Within harmonic transition-state theory on r2SCAN+rVV10//rev-vdW-DF2, the dissociation step *RuCl₂(CO)₂ → *RuCl₂(CO) + *CO on Cl/Ru(0001) with 5.9 Cl atoms per nm² already on the surface (slab cell with a surface area of 1.02 nm²) (remark: the same calculation in rev-vdW-DF2 missed its lab check on clean surfaces' barriers; an adsorbed state may be short-lived; the barrier may be too high, as the path starts above the reactants' lowest state; the saddle has no imaginary mode on a rigid slab; the barrier may be too low, as DFT didn't follow the whole path; an earlier saddle may be higher) is found to have a log10 of the backward rate constant in s⁻¹ (300 °C, per site at unit coverages) of -1.8. the surface reaction MoF₆* + Al* ⟶ MoF₅* + AlF* on the Mo(321) slab was studied in harmonic transition-state theory on RPBE//rev-vdW-DF2 (remark: only an estimate, as no saddle converged; a reactant or product has no intact minimum), where its log10 of the backward rate constant in s⁻¹ (300 °C, per site at unit coverages) equals -8.7. Within harmonic transition-state theory on RPBE//rev-vdW-DF2, *SiClF → *SiCl + *F on t-MoSi₂(112) (tetragonal phase, Si-terminated) (remark: the surface itself rearranges; the saddle has no imaginary mode on a rigid slab) is found to have a log10 of the backward rate constant in s⁻¹ (300 °C, per site at unit coverages) of 2.6. SiH₃OC(CH₃)(CHC(CH₃)(O))* → SiH₂OC(CH₃)(CHC(CH₃)(O))* + H* on Ir(111) was studied in harmonic transition-state theory on RPBE//rev-vdW-DF2 (remark: a pose with a barely broken bond is lower; the barrier may be far too high, as the path may not begin at the reactant's lowest pose; it probably has a faster way to split; no saddle was found on the path; further bonds break past the saddle), where its log10 of the backward rate constant in s⁻¹ (300 °C, per site at unit coverages) equals -0.8.